First-principles data

crystal; space group; system; theory; remark; result
Fe(110) with an adatom; -; added Fe atom (originally bonded to 4 Fe) carrying 2 CH3COO, 1.44 nm² supercell; r2SCAN+rVV10; a state may be metastable; "QTAIM charge of the Fe atom 0.71 e; total ligand charge by Bader partitioning -1.51 e; outward atomic displacement of Fe 0.13 angstrom; shortest Fe–surface bond length 2.41 angstrom; no. of Fe-surface bonds left 4"
B1 MgO; -; titanium at the magnesium position, N↑ − N↓ equivalent to 1 μB at q = +1 and 2 μB at q = 0; DFT-HSE06; such values missed their lab check; "reorganization energy in charge state +1, from the optimized geometry of charge state 0 1.30 eV; Huang–Rhys factor for lattice relaxation after the charge-state change 0 → +1, evaluated in charge state +1 16; ħω_eff, charge state q = +1, along the +1/0 configuration coordinate 77 meV; reorganization energy in charge state 0, from the optimized geometry of charge state +1 1.31 eV; Huang–Rhys factor for lattice relaxation after the charge-state change +1 → 0, evaluated in charge state 0 17; ħω_eff, charge state q = 0, along the +1/0 configuration coordinate 76 meV"
Ru₂Al₃; I4/mmm, no. 139; nickel diffusion by exchange with a vacancy, replacing aluminum, with an aluminum-site vacancy as its partner; RPBE on r2SCAN geometries; not checked against measurements; vacancy–solute binding energy, positive for attraction 0.08 eV
Ti; P6₃/mmc, no. 194; free-standing (0001) nanofilm (thickness 0.93 nm), 4 atomic layers thick, [11̄00] transport direction, T = 300 K; DFT-r2SCAN; "not checked against measurements; the relaxation wasn't fully converged; magnetic here, unlike the bulk, perhaps spuriously; functionals differ widely on its moments; very sensitive to the Fermi level"; "ballistic conductance per unit width at E − EF = -0.2 eV 5.32 G₀/nm; ballistic conductance per unit width at E − EF = -0.1 eV 4.89 G₀/nm; ballistic conductance per unit width at E − EF = +0.1 eV 9.16 G₀/nm; ballistic conductance per unit width at E − EF = +0.2 eV 12.0 G₀/nm"